At the DFT (r2SCAN) level, SrIr$_{4}$Zn$_{8}$ (I4/mmm, No. 139) shows a reflectance at 450 nm of 37 %, a reflectance at 550 nm of 44 %, a reflectance at 633 nm of 53 % and a reflectance at 650 nm of 55 %. According to r2SCAN+rVV10, CaAc2InN (P4/mmm) has an interband contribution to ε$_{2}$ at 0.5 eV of 33, an interband contribution to ε$_{2}$ at 0.75 eV of 22, an interband contribution to ε$_{2}$ at 1 eV of 17, an interband contribution to ε$_{2}$ at 1.25 eV of 17, an interband contribution to ε$_{2}$ at 1.5 eV of 17 and an interband contribution to ε$_{2}$ at 2 eV of 16. According to DFT (r2SCAN), ordered LaIn$_{0.5}$Al$_{1.5}$ (Fmmm, No. 69) has an Al–Al nearest-neighbor distance of 2.56 Å, a d$_{NN}$(In–Al) of 2.67 Å, a d$_{NN}$(La–Al) of 3.41 Å and a d$_{NN}$(La–In) of 3.45 Å. At the DFT (r2SCAN) level, BaAu$_{2}$Al$_{3}$ (C2/m, No. 12) shows a hyperbolic bandwidth of 0.00 eV and a mean interband ε″ (800–2500 nm) of 41.